First-principles data

Q: What does r2SCAN+rVV10 give for RuO4 adsorbed on a full inhibitor layer of CF3COOH (bound by CF3COOH → C2O2F3* + ½ H2; 5.6 per nm²) on TiN(100) (clean surface) (slab cell with a surface area of 1.78 nm²) (remark: its electronic state is in doubt)?
A: The nearest-neighbour distance from the molecule's Ru to inhibitor F is 3.35 Å, the height of the precursor Ru atom above the topmost heavy atom of the undisturbed layer is 2.8 Å and the sum of the Bader net atomic charges over the adsorbed molecule is -0.04 e.

Q: What does r2SCAN+rVV10 give for RuO4 adsorbed on a full inhibitor layer of CF3COOH (bound by CF3COOH → C2O2F3* + ½ H2; 6.3 per nm²), less one molecule per cell, on pristine Ru(0001) (slab cell with a surface area of 1.57 nm²) (remark: it binds more strongly between the inhibitors)?
A: The nearest-neighbour distance from the molecule's Ru to inhibitor F is 3.36 Å, the height of the precursor Ru atom above the topmost heavy atom of the undisturbed layer is 2.2 Å and the sum of the Bader net atomic charges over the adsorbed molecule is 0.00 e.